DFT results

BaPdCr2O8 in P-3
functional: DFT (r2SCAN)
mean field temperature: 99 K
Curie Weiss temperature: 98 K

tetragonal La2Rh4AlSi3 in P-4m2, No. 115
functional: DFT (r2SCAN)
electrons per atom (filled shells, Al 3p): 1.9
band centre from the Fermi level (filled shells, Al 3p): -3.68 eV
electrons per atom (filled shells, Si 3p): 2.7
band centre from the Fermi level (filled shells, Si 3p): -3.55 eV